pristine MgO(100), ordered monolayer of the alcohol C18H38O (R-OH → RO* + H*, R = octadecyl, H* on a surface anion) by optB88-vdW on rev-vdW-DF2 geometries (remark: not checked against measurements; a small difference, which magnifies errors; at one density or more, protons moved, so the layer isn't quite the equation's product) => ΔE per added molecule (3.25 → 3.79 molecules/nm², ΔE < 0 favorable) -2.6 eV, ΔE per added molecule (3.79 → 4.55 molecules/nm², ΔE < 0 favorable) -3.7 eV
H-capped Ge(111) (every first-layer Ge bearing a single H), ordered monolayer of the alkene C10H20 (Ge-H* + R-CH=CH2 → Ge-CH2CH2R*, R = octyl) by rev-vdW-DF2 (remark: not checked against measurements; a small difference, which magnifies errors) => ΔE per added molecule (3.61 → 4.81 molecules/nm², ΔE < 0 favorable) -2.0 eV
(111) face of bare aluminum, ordered monolayer of the phosphonic acid C10H6F17O3P (R-PO(OH)2 → RPO3* + H2, R = 1H,1H,2H,2H-perfluorodecyl) by BEEF-vdW on rev-vdW-DF2 geometries (remark: not checked against measurements; a thicker slab binds a little more weakly; a small difference, which magnifies errors) => ΔE per added molecule (2.42 → 2.90 molecules/nm², ΔE < 0 favorable) -4.0 eV, ΔE per added molecule (2.90 → 3.63 molecules/nm², ΔE < 0 favorable) -3.5 eV
bare rutile TiO2(110), ordered monolayer of the carboxylic acid C7H6O2 (R-COOH → RCOO* + H*, R = phenyl, H* on a surface anion) by rev-vdW-DF2 (remark: not checked against measurements; sensitive to the slab's thickness; a small difference, which magnifies errors; at one density or more, not every molecule is bonded to the surface; at one density or more, protons moved, so the layer isn't quite the equation's product) => ΔE per added molecule (3.49 → 5.23 molecules/nm², ΔE < 0 favorable) -1.2 eV
pristine GaN(101̄0), ordered monolayer of the thiol C2H6S (R-SH → RS* + H*, R = ethyl, H* on a surface anion) by BEEF-vdW on rev-vdW-DF2 geometries (remark: not checked against measurements; a small difference, which magnifies errors) => ΔE per added molecule (2.43 → 3.04 molecules/nm², ΔE < 0 favorable) -2.6 eV, ΔE per added molecule (3.04 → 4.06 molecules/nm², ΔE < 0 favorable) -2.4 eV
4H-SiC(0001), with one OH on each top Si atom, ordered monolayer of the aminosilane C15H35NSi (O-H* + R-SiMe2(NMe2) → O-SiMe2R* + HNMe2, R = undecyl) by optB88-vdW on rev-vdW-DF2 geometries (remark: not checked against measurements; on the hexagonally stacked one of this polytype's two terraces; a small difference, which magnifies errors; at one density or more, the reference surface relaxed to a lower form) => ΔE per added molecule (2.44 → 3.05 molecules/nm², ΔE < 0 favorable) -1.3 eV
bare wurtzite ZnO(101̄0), ordered monolayer of the alcohol C4H10O (R-OH → RO* + H*, R = butyl, H* on a surface anion) by BEEF-vdW on rev-vdW-DF2 geometries (remark: not checked against measurements; a small difference, which magnifies errors; at one density or more, protons moved, so the layer isn't quite the equation's product) => ΔE per added molecule (2.98 → 3.98 molecules/nm², ΔE < 0 favorable) -1.5 eV, ΔE per added molecule (3.98 → 4.47 molecules/nm², ΔE < 0 favorable) -1.1 eV
pristine AlN(101̄0), ordered monolayer of the thiol C11H24OS (R-SH → RS* + H*, R = 11-hydroxyundecyl, H* on a surface anion) by BEEF-vdW on rev-vdW-DF2 geometries (remark: not checked against measurements; a small difference, which magnifies errors) => ΔE per added molecule (2.59 → 3.24 molecules/nm², ΔE < 0 favorable) -3.6 eV, ΔE per added molecule (3.24 → 4.32 molecules/nm², ΔE < 0 favorable) -3.3 eV
(111) face of bare iridium, ordered monolayer of the thiol C11H22S (R-SH → RS* + ½ H2, R = undec-10-enyl) by BEEF-vdW on rev-vdW-DF2 geometries (remark: not checked against measurements; a thicker slab probably binds a little more strongly; a small difference, which magnifies errors) => ΔE per added molecule (3.93 → 4.49 molecules/nm², ΔE < 0 favorable) -1.6 eV, ΔE per added molecule (4.49 → 5.24 molecules/nm², ΔE < 0 favorable) -1.5 eV
(110) face of bare molybdenum, ordered monolayer of the thiol C11H25NS (R-SH → RS* + ½ H2, R = 11-aminoundecyl) by r²SCAN+rVV10 on rev-vdW-DF2 geometries (remark: not checked against measurements; a small difference, which magnifies errors) => ΔE per added molecule (3.58 → 4.09 molecules/nm², ΔE < 0 favorable) -3.6 eV, ΔE per added molecule (4.09 → 4.77 molecules/nm², ΔE < 0 favorable) -3.3 eV
(111) face of bare gold, ordered monolayer of C6H6O (R-OH → RO* + ½ H2, R = phenyl) by optB88-vdW on rev-vdW-DF2 geometries (remark: not checked against measurements; without the herringbone reconstruction; a small difference, which magnifies errors) => ΔE per added molecule (3.43 → 3.92 molecules/nm², ΔE < 0 favorable) 0.0 eV, ΔE per added molecule (3.92 → 4.58 molecules/nm², ΔE < 0 favorable) 0.4 eV
rutile GeO₂, clean (110) surface, ordered monolayer of the carboxylic acid C5H10O2 (R-COOH → RCOO* + H*, R = butyl, H* on a surface anion) by optB88-vdW on rev-vdW-DF2 geometries (remark: not checked against measurements; sensitive to the slab's thickness; a small difference, which magnifies errors; at one density or more, protons moved, so the layer isn't quite the equation's product) => ΔE per added molecule (3.74 → 4.20 molecules/nm², ΔE < 0 favorable) -1.0 eV
pristine RuO₂(110), ordered monolayer of the alcohol C12H26O (R-OH → RO* + H*, R = dodecyl, H* on a surface anion) by BEEF-vdW on rev-vdW-DF2 geometries (remark: not checked against measurements; r2SCAN+rVV10's magnetism here may be an artefact; a small difference, which magnifies errors; at one density or more, without spin, though the layer may be magnetic) => ΔE per added molecule (2.55 → 3.40 molecules/nm², ΔE < 0 favorable) -1.6 eV
pristine TiN(100), ordered monolayer of the alkyne C12H5F17 (R-C≡CH → RCC* + ½ H2, R = 1H,1H,2H,2H-perfluorodecyl) by BEEF-vdW on rev-vdW-DF2 geometries (remark: not checked against measurements; a small difference, which magnifies errors) => ΔE per added molecule (2.80 → 3.20 molecules/nm², ΔE < 0 favorable) -2.1 eV, ΔE per added molecule (3.20 → 3.74 molecules/nm², ΔE < 0 favorable) -0.8 eV
bare tetragonal SrTiO3(001), TiO2-ended, ordered monolayer of the phosphonic acid C4H11O3P (R-PO(OH)2 → RPO3H* + H*, R = butyl, H* on a surface anion) by optB88-vdW on rev-vdW-DF2 geometries (remark: not checked against measurements; a small difference, which magnifies errors) => ΔE per added molecule (2.20 → 3.30 molecules/nm², ΔE < 0 favorable) -3.8 eV
pristine m-HfO₂(001), ordered monolayer of the thiol C11H22S (R-SH → RS* + H*, R = undec-10-enyl, H* on a surface anion) by rev-vdW-DF2 (remark: not checked against measurements; the surface may rebuild to a lower form; a small difference, which magnifies errors; at one density or more, includes a rearrangement of the surface) => ΔE per added molecule (2.53 → 3.79 molecules/nm², ΔE < 0 favorable) -2.3 eV
pristine NiAl(110), ordered monolayer of the carboxylic acid C7H6O2 (R-COOH → RCOO* + ½ H2, R = phenyl) by r²SCAN+rVV10 on rev-vdW-DF2 geometries (remark: not checked against measurements; a small difference, which magnifies errors) => ΔE per added molecule (3.46 → 4.33 molecules/nm², ΔE < 0 favorable) -2.2 eV
clean hexagonal La₂O₃(0001) slab, ordered monolayer of the sulfonic acid C12H26O3S (R-SO3H → RSO3* + H*, R = dodecyl, H* on a surface anion) by rev-vdW-DF2 (remark: not checked against measurements; a small difference, which magnifies errors; at one density or more, includes a rearrangement of the surface) => ΔE per added molecule (2.99 → 3.74 molecules/nm², ΔE < 0 favorable) -4.7 eV, ΔE per added molecule (3.74 → 4.99 molecules/nm², ΔE < 0 favorable) 0.6 eV
pristine RuAl(110), ordered monolayer of the carboxylic acid C12H25NO2 (R-COOH → RCOO* + ½ H2, R = 11-aminoundecyl) by BEEF-vdW on rev-vdW-DF2 geometries (remark: not checked against measurements; r2SCAN+rVV10's magnetism here may be an artefact; a small difference, which magnifies errors) => ΔE per added molecule (3.19 → 3.99 molecules/nm², ΔE < 0 favorable) -2.7 eV, ΔE per added molecule (3.99 → 5.32 molecules/nm², ΔE < 0 favorable) -1.3 eV
bare Ag(111), ordered monolayer of the phosphonic acid C6H6F9O3P (R-PO(OH)2 → RPO3H* + ½ H2, R = 1H,1H,2H,2H-perfluorohexyl) by BEEF-vdW on rev-vdW-DF2 geometries (remark: not checked against measurements; a small difference, which magnifies errors) => ΔE per added molecule (2.32 → 2.78 molecules/nm², ΔE < 0 favorable) -1.4 eV, ΔE per added molecule (2.78 → 3.47 molecules/nm², ΔE < 0 favorable) -1.0 eV
(111) face of bare rhodium, ordered monolayer of the carboxylic acid C11H5F17O2 (R-COOH → RCOO* + ½ H2, R = 1H,1H,2H,2H-perfluorodecyl) by rev-vdW-DF2 (remark: not checked against measurements; a small difference, which magnifies errors) => ΔE per added molecule (2.30 → 2.68 molecules/nm², ΔE < 0 favorable) -2.8 eV, ΔE per added molecule (2.68 → 3.22 molecules/nm², ΔE < 0 favorable) -0.9 eV